Q: What does DFT (r2SCAN) give for LiScPdGe in No. 93?
A: The E_form is -0.48 eV per atom.

Task: estimate the RPA@r²SCAN result for TiSi3TaC5 in No. 156.
Answer: E_form -0.14 eV per atom